{"compound": "bare (100)-oriented copper surface", "system": "surface Cu atom (bonded to H and 8 Cu; level with the adsorbate-free surface's top heavy atom; one of 3 alike) beside reacted GeH4 (split into GeH3 (on Cu) and H (on Cu)), θ = 0.99 nm⁻²", "method": "r²SCAN+rVV10", "remark": "other products may be lower", "bonded Cu–H distance [Å]": 1.89, "shortest Cu-Cu bond distance [Å]": 2.46, "largest bonded Cu–Cu distance [Å]": 2.53}